DFT results

When free holes in DyMgIn (space group #189) is calculated with r2SCAN with spin–orbit coupling (remark: The undoped crystal's own electrons and holes change the coefficient by 10 μV/K or more up to 10²⁰ per cm³ at 300 K, up to 10²¹ at 600 K and up to 10²¹ at 900 K, and the second set's often at heavier doping and lower temperature too. Those values, of which some even have their sign reversed, hang on the overlap, and on giving electrons and holes the same relaxation time. r2SCAN can close a real gap. In the DFT code and without spin-orbit coupling, HSE06 gives these bands no gap), the peak τ-scaled power factor σS²/τ at 300 K is 2.8 ×10¹⁰ W/(m K² s), the peak τ-scaled power factor σS²/τ at 600 K is 5.9 ×10¹⁰ W/(m K² s) and the peak τ-scaled power factor σS²/τ at 900 K is 6.8 ×10¹⁰ W/(m K² s). We ran r2SCAN with spin–orbit coupling on free holes in CaSeF6 (space group #148) and found that its peak τ-scaled power factor σS²/τ at 300 K is 16 ×10¹⁰ W/(m K² s), its peak τ-scaled power factor σS²/τ at 600 K is 18 ×10¹⁰ W/(m K² s) and its peak τ-scaled power factor σS²/τ at 900 K is 15 ×10¹⁰ W/(m K² s). We ran r2SCAN with spin–orbit coupling on free carriers (electrons) in TlSe-type In0.5Ga0.5Se (remark: The undoped crystal's own electrons and holes change the coefficient by 10 μV/K or more up to 10¹⁹ per cm³ at 300 K, up to 10²⁰ at 600 K and up to 10²⁰ at 900 K, and the second set's often at heavier doping and lower temperature too. Those values, of which some even have their sign reversed, hang on the overlap, and on giving electrons and holes the same relaxation time. r2SCAN can close a real gap. HSE06 gives these bands a gap of 0.10 eV) and found that its peak τ-scaled power factor σS²/τ at 300 K is 2.7 ×10¹⁰ W/(m K² s), its peak τ-scaled power factor σS²/τ at 600 K is 9.7 ×10¹⁰ W/(m K² s) and its peak τ-scaled power factor σS²/τ at 900 K is 18 ×10¹⁰ W/(m K² s). We ran r2SCAN with spin–orbit coupling on free holes in Ba3Ta2O8 (space group #166) (remark: The holes are so heavy that they may hop rather than move in bands, which the calculation assumes) and found that its peak τ-scaled power factor σS²/τ at 300 K is 19 ×10¹⁰ W/(m K² s), its peak τ-scaled power factor σS²/τ at 600 K is 19 ×10¹⁰ W/(m K² s) and its peak τ-scaled power factor σS²/τ at 900 K is 17 ×10¹⁰ W/(m K² s). When free carriers (electrons) in MgInAlS4 (space group #82) is calculated with r2SCAN with spin–orbit coupling, the peak τ-scaled power factor σS²/τ at 300 K is 2.3 ×10¹⁰ W/(m K² s), the peak τ-scaled power factor σS²/τ at 600 K is 6.1 ×10¹⁰ W/(m K² s) and the peak τ-scaled power factor σS²/τ at 900 K is 11 ×10¹⁰ W/(m K² s). We ran r2SCAN with spin–orbit coupling on free holes in MgS (space group #160) and found that its peak τ-scaled power factor σS²/τ at 300 K is 13 ×10¹⁰ W/(m K² s), its peak τ-scaled power factor σS²/τ at 600 K is 35 ×10¹⁰ W/(m K² s) and its peak τ-scaled power factor σS²/τ at 900 K is 55 ×10¹⁰ W/(m K² s). When free carriers (electrons) in ordered Cd0.75Zn0.25Te (space group #215) is calculated with r2SCAN with spin–orbit coupling, the peak τ-scaled power factor σS²/τ at 300 K is 1.2 ×10¹⁰ W/(m K² s), the peak τ-scaled power factor σS²/τ at 600 K is 3.3 ×10¹⁰ W/(m K² s) and the peak τ-scaled power factor σS²/τ at 900 K is 5.9 ×10¹⁰ W/(m K² s). When free holes in ordered Mg0.5Cd0.25Zn0.25S (space group #121) is calculated with HSE06 with spin–orbit coupling, the peak τ-scaled power factor σS²/τ at 300 K is 21 ×10¹⁰ W/(m K² s), the peak τ-scaled power factor σS²/τ at 600 K is 55 ×10¹⁰ W/(m K² s) and the peak τ-scaled power factor σS²/τ at 900 K is 81 ×10¹⁰ W/(m K² s). We ran r2SCAN with spin–orbit coupling on free holes in La3NbO7 (space group #63) and found that its peak τ-scaled power factor σS²/τ at 300 K is 8.0 ×10¹⁰ W/(m K² s), its peak τ-scaled power factor σS²/τ at 600 K is 16 ×10¹⁰ W/(m K² s) and its peak τ-scaled power factor σS²/τ at 900 K is 19 ×10¹⁰ W/(m K² s). When free carriers (electrons) in Cu2MoSe4 (space group #121) is calculated with r2SCAN with spin–orbit coupling (remark: The undoped crystal's own electrons and holes change the coefficient by 10 μV/K or more up to 10¹⁹ per cm³ at 900 K, and the second set's often at heavier doping and lower temperature too. Those values hang on the gap, and on giving electrons and holes the same relaxation time. r2SCAN usually makes a gap too narrow. HSE06 gives these bands a gap of 1.51 eV), the peak τ-scaled power factor σS²/τ at 300 K is 13 ×10¹⁰ W/(m K² s), the peak τ-scaled power factor σS²/τ at 600 K is 28 ×10¹⁰ W/(m K² s) and the peak τ-scaled power factor σS²/τ at 900 K is 34 ×10¹⁰ W/(m K² s). When free carriers (electrons) in LuTa3O9 (space group #11) is calculated with HSE06 with spin–orbit coupling, the peak τ-scaled power factor σS²/τ at 300 K is 10 ×10¹⁰ W/(m K² s), the peak τ-scaled power factor σS²/τ at 600 K is 20 ×10¹⁰ W/(m K² s) and the peak τ-scaled power factor σS²/τ at 900 K is 27 ×10¹⁰ W/(m K² s). We ran HSE06 with spin–orbit coupling on free carriers (electrons) in SrCaZnSbAs (space group #36) and found that its peak τ-scaled power factor σS²/τ at 300 K is 4.0 ×10¹⁰ W/(m K² s), its peak τ-scaled power factor σS²/τ at 600 K is 11 ×10¹⁰ W/(m K² s) and its peak τ-scaled power factor σS²/τ at 900 K is 23 ×10¹⁰ W/(m K² s). We ran r2SCAN with spin–orbit coupling on holes in CaRh2Si2 (space group I4/mmm) (remark: The undoped crystal's own electrons and holes change the coefficient by 10 μV/K or more up to 10²¹ per cm³ at 300 K, up to 10²¹ at 600 K and up to 10²¹ at 900 K, and the second set's often at heavier doping and lower temperature too. Those values hang on the overlap, and on giving electrons and holes the same relaxation time. HSE06 gives these bands no gap) and found that its peak τ-scaled power factor σS²/τ at 300 K is 0.00017 ×10¹⁰ W/(m K² s) and its peak τ-scaled power factor σS²/τ at 900 K is 1.2e-05 ×10¹⁰ W/(m K² s). When free carriers (electrons) in ximengite (BiPO4) is calculated with r2SCAN with spin–orbit coupling, the peak τ-scaled power factor σS²/τ at 300 K is 9.2 ×10¹⁰ W/(m K² s), the peak τ-scaled power factor σS²/τ at 600 K is 14 ×10¹⁰ W/(m K² s) and the peak τ-scaled power factor σS²/τ at 900 K is 16 ×10¹⁰ W/(m K² s). When free holes in Ba2Nb6O15(TeO3)2 (space group #12) is calculated with r2SCAN with spin–orbit coupling, the peak τ-scaled power factor σS²/τ at 300 K is 11 ×10¹⁰ W/(m K² s), the peak τ-scaled power factor σS²/τ at 600 K is 15 ×10¹⁰ W/(m K² s) and the peak τ-scaled power factor σS²/τ at 900 K is 16 ×10¹⁰ W/(m K² s). When free holes in BaZn(CO3)F2 (space group #176) is calculated with r2SCAN with spin–orbit coupling (remark: The holes are so heavy that they may hop rather than move in bands, which the calculation assumes), the peak τ-scaled power factor σS²/τ at 300 K is 7.7 ×10¹⁰ W/(m K² s), the peak τ-scaled power factor σS²/τ at 600 K is 4.7 ×10¹⁰ W/(m K² s) and the peak τ-scaled power factor σS²/τ at 900 K is 3.4 ×10¹⁰ W/(m K² s).